DFT results

Formula & System & Functional & Remark & Initial-state Zn 1s binding energy relative to the average for zinc in the defect-free film [eV] & ΔE_B(Zn 1s, initial state) with respect to the same site in the defect-free cell [eV] \\
\hline
amorphous Ga-Zn oxide (Ga:Zn = 1:2) & Zn atom (bonded to 4 O; 3.00 Å from the defect) at interstitial H (charge -1; as a hydroxyl; nearest metals Ga at 2.4 Å, Ga at 2.6 Å, Zn at 2.6 Å, Zn at 2.8 Å and Zn at 3.0 Å) & r²SCAN & not checked against measurements; a learned potential made the glass; metals trap two of the electrons, and in HSE06 such forms are almost never as stable as charge +1; without the cell's charged background, about 0.2 eV higher per unit of positive charge; with the core hole its sign may differ & -0.17 & -0.04 \\
amorphous mixed oxide of indium, gallium and zinc in the atomic proportions 1:1:4 & Zn atom (neighbours O at 1.92, 1.93, 2.00 and 2.08 Å; nearest metal Zn at 2.96 Å; 2.37 Å from the defect) at interstitial H (charge +1; as a hydroxyl; nearest metals Zn at 2.4 Å, Ga at 2.4 Å, Zn at 2.6 Å, In at 2.7 Å and Ga at 2.8 Å) & r²SCAN & not checked against measurements; a learned potential made the glass; includes a lasting rearrangement of the glass; without the cell's charged background, about 0.2 eV higher per unit of positive charge; with the core hole its sign may differ & 0.55 & 0.45 \\